Calculated properties

crystal; system; functional; remark; result
gas-phase reaction MoO2Br2 + Si(OOH)(OSiH3)3 → MoO2(OOSi(OSiH3)3)Br + HBr; "second reactant: a molecular model of a hydroperoxide; surface modeled: silica"; ωB97X-D3(BJ); -; "reacting Mo-Br bond length in reactant 1 2.38 Å; Mayer bond order of the reacting Mo-Br bond in the first reactant 1.03; Mo Hirshfeld charge (first reactant) 0.83 e; reacting H-O bond distance in reactant 2 0.97 Å; H–O Mayer bond order in the second reactant (reacting bond) 0.96"
reaction of SiH₂Cl₂ with (CH₃)₂NNH₂ to form SiH₂ClNHN(CH₃)₂ and HCl in the gas phase; -; ωB97X-D3(BJ); -; "298 K reaction entropy at 1 bar -22.4 J/(mol K); ZPE contribution to the enthalpy of reaction -12.2 kJ/mol"
monoclinic hafnium oxide; Ti_Hf, charge -1, spin 1/2, about C1 symmetry, nucleus: Ti with 7 O at 2.03 to 2.32 Å, part of the defect and with the most spin; DD-PBE0 on HSE06 geometries; not checked against measurements; nuclear quadrupole coupling constant C_Q of ⁴⁷Ti 63.1 MHz
anatase TiO₂:Sc,H (2 Sc replacing Ti, 2 interstitial H, 8-formula-unit cell); lowest-energy configuration found, zero stress; DFT-PBEsol; "the same calculation in r2SCAN+rVV10 missed its lab check; these methods wrongly put other TiO2 phases below rutile"; energy difference ΔE relative to the rutile structure -4.6 meV per formula unit
free-standing (101) slab of polar orthorhombic (Pca21) ZrO₂ with 7 cation layers; polar axis along c, clean surfaces; r2SCAN+rVV10; "not checked against measurements; it may have no barrier to the lower form; only metastable"; "⟨M–O⟩ bond length of 2-coordinated O at the positive polar (P⁺) termination 2.02 Å; mean Bader charge of 2-coordinate oxygen at the positively polarised face -1.28 e; ⟨M–O⟩ bond length of 3-coordinated O at the positive polar (P⁺) termination 2.15 Å; mean Bader charge of 3-coordinate oxygen at the positively polarised face -1.32 e"
bare TiN(100) slab; "reaction C3H9Si* + H2 → C3H10Si + H* at a full inhibitor layer of chlorotrimethylsilane (bound by SiMe3Cl → SiC3H9* + Cl*; 2.2 per nm²), in-plane cell area 1.78 nm², pressure of the gas 10 Pa"; transition-state theory on rev-vdW-DF2//r2SCAN+rVV10; "r2SCAN+rVV10 missed its lab check on layers' densities and losses; the loss may only thin the layer"; "log₁₀ of the net reaction rate per surface site (s⁻¹) at 150 °C, side reactions ignored -5.7; log₁₀ of the net reaction rate per surface site (s⁻¹) at 250 °C, side reactions ignored -4.1; log₁₀ of the net reaction rate per surface site (s⁻¹) at 350 °C, side reactions ignored -3.0; log₁₀ of the net reaction rate per surface site (s⁻¹) at 450 °C, side reactions ignored -2.2"
Ge wet-etch step modeled by Ge-Ge cleavage of the GeH₂F-GeH₃ cluster with F⁻(aq); 3 extra explicit H2O, [etchant] = 1 M, direct route, no adduct; ωB97M-V/SMD//B3LYP-D4; "this method missed its lab check; ωB97M-V's barriers for Ge and SiGe are far above those from measured etch rates"; "ΔG‡ at 25 °C (maximum rise in G from the reactants or any prior minimum) 126.6 kJ/mol; log10 of the pseudo-first-order Eyring rate constant per bond in s⁻¹ at 25 °C and 1 mol/L etchant -9.4; decimal logarithm of the second-order Eyring rate coefficient per bond in dm³ mol⁻¹ s⁻¹ at 25 °C and infinite dilution -9.4"
isolated slab with 5 metal-atom layers built from bulk P42/nmc Hf₀.₅Zr₀.₅O₂ in the (101) orientation; indexed with a = 3.6 Å, b = 3.6 Å, c = 5.2 Å, Hf and Zr on alternating planes, each surface with 2 × (2 F in place of one O) per 45 Å²; r2SCAN+rVV10; not checked against measurements; "mean cation–O bond length for 4-coordinate O on the lower-vacuum-level side 2.25 Å; mean Bader charge on O atoms coordinated by 4 cations on the lower-vacuum-level face -1.34 e"